Na3O3SV [#161], vanadium-site silicon (Si_{V}), 1 in 4 | rMGGAC | net magnetic moment of the simulation cell (spin only): 1 Bohr magnetons | max. atomic spin moment ms: 0.290 Bohr magnetons
RhPtPd6 [P4/mmm], Co substituting for Pd (next to 8 Pd, 2 Pt and 2 Rh), 1 in 24 | DFT (PBEsol) (remark: doubtful) | net magnetic moment of the simulation cell (spin only): 7.814 Bohr magnetons
wolframite-type MgWO4 [P2/c], Nb substituting for W, 1 in 4 | mBJ | net magnetic moment of the simulation cell (spin only): 1 Bohr magnetons | max. atomic spin moment ms: 0.492 Bohr magnetons
B2Ba2ClO6Y [#11], neutral barium vacancy defect (Vac_{Ba}) (15-fold site), 48-atom cell | MVS | net magnetic moment of the simulation cell (spin only): 2 Bohr magnetons | max. atomic spin moment ms: 0.314 Bohr magnetons
TeZn [#181], zinc-site gallium (Ga_{Zn}), 1 in 12 | HSE06 hybrid DFT (remark: doubtful) | net magnetic moment of the simulation cell (spin only): 0.000 Bohr magnetons | max. atomic spin moment ms: 0.000 Bohr magnetons
Ca2CoNPt [#123], neutral cobalt-on-platinum antisite (Co_{Pt}), 30-atom cell | HSE06 hybrid DFT (remark: doubtful) | net magnetic moment of the simulation cell (spin only): 1.685 Bohr magnetons | max. atomic spin moment ms: 1.930 Bohr magnetons
CoCuSnTi [#216], tin-site bismuth (Bi_{Sn}), 1 in 8 | r2SCAN meta-GGA (remark: doubtful: the moment doesn't fit the electron count, so bands are partly filled on this k-mesh) | net magnetic moment of the simulation cell (spin only): 1.228 Bohr magnetons | max. atomic spin moment ms: 0.827 Bohr magnetons
Tl2Cu2ZrS4 [P-1], Sb substituting for S (3-fold site), 1 in 12 | DFT (PBEsol) (remark: doubtful) | net magnetic moment of the simulation cell (spin only): 0.208 Bohr magnetons | max. atomic spin moment ms: 0.022 Bohr magnetons
α-quartz GeO2 [#152], germanium-site manganese (Mn_{Ge}), 1 in 9 | r2SCAN+rVV10 | net magnetic moment of the simulation cell (spin only): 3 Bohr magnetons | max. atomic spin moment ms: 2.428 Bohr magnetons
O2Si [#14], silicon-site gallium (Ga_{Si}) (site 3 of 4), 1 in 16 | DFT-LDA | net magnetic moment of the simulation cell (spin only): 0.997 Bohr magnetons | max. atomic spin moment ms: 0.335 Bohr magnetons
ZnMnSiO5 [P-1], neutral Si vacancy, 32-atom cell | DFT (PBEsol) (remark: not the ground state) | net magnetic moment of the simulation cell (spin only): 8 Bohr magnetons | max. atomic spin moment ms: 1.916 Bohr magnetons
Ge2HfO7Sn [#5], germanium-site gallium (Ga_{Ge}), 16.7% Ga | r2SCAN+D3(BJ) | net magnetic moment of the simulation cell (spin only): 1 Bohr magnetons | max. atomic spin moment ms: 0.211 Bohr magnetons